Computed values

C-doped Ag Σ5 (210)[001] symmetric tilt grain boundary (fcc) (most favorable segregation site, 1 solute per 0.75 nm²) was studied in DFT-r2SCAN, where its shortest C–Ag interatomic distance involving the solute equals 2.23 Å, its net Bader charge of the C solute equals -0.75 e and its V_Voronoi of the C solute equals 11.7 Å³.